DFT results

trigonal Se (P3221) by optB88-vdW -> lowest optical phonon at the zone centre (negative if imaginary) 115.4 cm⁻¹
ordered Ge₀.₅Si₂.₅N₄ (Pm, #6), uniaxially strained by -1% along [100] by GGA-PBE -> lattice constant a 7.640 Å, lattice constant b 2.958 Å, lattice constant c 7.747 Å, density 3.540 g/cm³, mean distance to the nearest neighbour 1.747 Å, shortest distance from N to its first shell of neighbours 1.725 Å